Calculated properties

Q: What does r²SCAN+rVV10 give for a substrate-free Hf0.5Zr0.5O2 film 3 cation layers thick, cut parallel to the (111) plane of the non-polar Pbcn crystal (hkl relative to a 4.9 Å × 5.7 Å × 5.2 Å cell, alternating Hf and Zr cation planes, unpassivated) (remark: the same calculation in HSE06 missed its lab check; it may have no barrier to the lower form; only metastable; the k-mesh can miss a band edge)?
A: The ionisation energy I from bulk Ev at the face with higher E_vac is 7.77 eV and the depth of the bulk valence band maximum below the lower of the two surface vacuum levels is 7.67 eV.

Q: What does r²SCAN+rVV10 give for a vacuum-separated ZrO2 (100) slab containing 6 cation layers and constructed from the monoclinic structure (space group P21/c) (adsorbate density 1 NH3/28 Å² on each face) (remark: the same calculation in HSE06 missed its lab check; sensitive to the arrangement of H; the k-mesh can miss a band edge)?
A: The bulk-referenced ionization potential (average of the two surfaces) is 5.83 eV.

Q: What does r²SCAN+rVV10 give for a freestanding HfO2 membrane with (100) faces and 6 cation layers, derived from the antipolar orthorhombic Pbca polymorph (reference cell for hkl: 10.0 × 5.2 × 5.0 Å, O → NH substitutions per face: 1 per 26 Å²) (remark: not checked against measurements; sensitive to the arrangement of H; the k-mesh can miss a band edge)?
A: The mean IE of the two faces is 5.79 eV, the electron affinity χ (two-surface average) is 2.50 eV and the theoretical E_gap (counting any surface states) is 3.30 eV.

Task: estimate the r²SCAN+rVV10 result for a freestanding anatase (I41/amd) TiO2 (001) slab with 6 cation layers (bare surfaces) (remark: the same calculation in HSE06 missed its lab check; the k-mesh can miss a band edge).
Answer: bulk-referenced ionization potential (average of the two surfaces) 7.22 eV

Q: What does r²SCAN+rVV10 give for an isolated slab of 8 cation layers cleaved from bulk α-Al2O3 (corundum, R-3c) along the (0001) plane (indexing cell 4.8 × 4.8 × 13.0 Å, biaxial strain: -2%, adsorbates: none) (remark: the same calculation in HSE06 missed its lab check; the k-mesh can miss a band edge)?
A: The bulk-referenced ionization potential (average of the two surfaces) is 6.31 eV.

Q: What does r²SCAN+rVV10 give for the 6-cation-layer free-standing (10-10) slab of hexagonal wurtzite GaN (P63mc) (cell: 2×1, cell area: 33 Å², NH3 uptake: 1 per face per cell) (remark: the same calculation in HSE06 missed its lab check; sensitive to the arrangement of H; the k-mesh can miss a band edge)?
A: The bulk-referenced ionization potential (average of the two surfaces) is 5.40 eV.

Q: What does r²SCAN+rVV10 give for a vacuum-separated Hf0.5Zr0.5O2 (-111) slab containing 6 cation layers and constructed from the monoclinic structure (space group P21/c) (Hf and Zr in alternate planes, bare, doped with 2 La for Hf and 1 O vacancy per 44 Å² cell, dopants in the middle layers) (remark: not checked against measurements; the k-mesh can miss a band edge)?
A: The IE (higher-E_vac face) is 6.82 eV, the surface ionization potential on the side where the vacuum level lies lower is 6.50 eV, the electron affinity referenced to the higher of the slab's two vacuum levels is 3.64 eV, the depth of the conduction band minimum below the lower of the two surface vacuum levels is 3.32 eV and the theoretical E_gap (counting any surface states) is 3.18 eV.

Task: estimate the r²SCAN+rVV10 result for the 6-cation-layer free-standing (0001) slab of hexagonal wurtzite AlN (P63mc) (adsorption of NH2⁻ at the positive polar face and H⁺ at the opposite face, each at an areal density of 3 per 33 Å², 2×2 cell) (remark: the same calculation in HSE06 missed its lab check; sensitive to the arrangement of H; the k-mesh can miss a band edge).
Answer: ionisation energy from the bulk band edge (polarisation's positive face) 5.82 eV and bulk-referenced IP on the negative side of the polarization 4.26 eV